According to HSE06, tetragonal intermetallic VAu3 [P4/mmm] (remark: not the ground state; doubtful) has a bulk modulus of 163 GPa.
At the HSE06 level, cubic Mo3Sb (molybdenum antimonide) [Pm-3n] shows a bulk modulus of 251 GPa.
According to PBEsol, CuGaSe2 [P-4m2] has a bulk modulus of 70 GPa. Measurements on CuGaSe2 (chalcopyrite, I-42d) find a bulk modulus of 71 GPa.
According to PET-OMat-S (machine-learned potential), monoclinic Li2MgI4 (lithium magnesium iodide) [C2/m] has a bulk modulus of 13 GPa.